First-principles data

intermetallic MnGa [Pm-3m, #221] / WC / total magnetic moment per atom 1.43 Bohr magnetons per atom
scandium tantalum phosphide ScTaP [P4/nmm, #129] / TPSS / calculated E$_{gap}$ 0.00 eV
Ba2Cu2CoO2S2 [I4/mmm], at 9 GPa / PET-OMat-S (machine-learned potential) (remark: doubtful: it relaxed to a cell whose proportions differ from the given one's by over 8%; without LO-TO splitting) / maximum zone-center phonon frequency (no LO-TO splitting) 498 cm⁻¹
strontium indium oxide [Pnma, #62], +1.6% biaxial (001) strain at constant perpendicular cell length / PBEsol / wavenumber of the lowest-lying optical phonon at the Brillouin zone centre (negative if imaginary) 62.88 cm⁻¹ / mean electronic dielectric constant ε$_∞$ 4.772 / orientationally averaged refractive index in the long-wavelength limit 2.184
intermetallic CaYCuGa [F-43m, #216] / SG4 / V/N 21.7 Å³ per atom
Xe [P63/mmc], at 3 GPa / vdW-DF3-opt1 / calculated minimum vertical band gap 6.307 eV; vs lab value: Xe (fcc, Fm-3m) at ambient pressure: band gap = 9.3 eV
MgLu3O [Pm-3m] / r2SCAN / V/N 20.6 Å³ per atom
ZnTaPt2 [Pmm2] / PET-OMAD-S (machine-learned potential) / K$_0$ 215 GPa
Zn$_2$NH [R-3m, #166] / vdW-DF3-opt1 / formation energy per atom 0.29 eV/atom
calcium platinum nitride CaPtN [P4$_2$/mmc, #131] / SevenNet-l3i5 (machine-learned potential) / V/N 16.9 Å³ per atom
LiBrF$_2$ [R-3m, #166] / PBEsol / formation energy per atom -1.72 eV/atom
rock-salt titanium(IV) carbide, uniaxial strain ∥ [001]: +0.75% / MEAM (force field) / energy difference ΔE with respect to the unstrained lattice 0.913 meV atom⁻¹ / σ$_{uniaxial}$ (tensile > 0) 3.574 GPa
strontium mercury indium germanide SrHgIn$_2$Ge [I4mm, #107], under biaxial strain of -0.8% in the (110) plane / LDA / calculated E$_{gap}$ 0.00 eV
CaZnOTe [P63mc] / PBEsol / harmonic mean of the directional hole effective masses 0.295 m₀ / Hill shear modulus 26.53 GPa / VRH Young's modulus 68.54 GPa / C$_{11}$ 107.9 GPa / C$_{12}$ 47.54 GPa
zirconium niobium arsenide ZrNbAs [I4/mmm, #139], under biaxial strain of +0.8% in the (001) plane / r2SCAN / V/N 18.7 Å³ per atom
Y$_2$Cu$_2$Te$_3$S [Cm, #8] / PET-MAD-S 1.6 (machine-learned potential) / shear sound speed (polycrystalline) 2.260 km s⁻¹ / Θ$_D$ (elastic) 253.9 K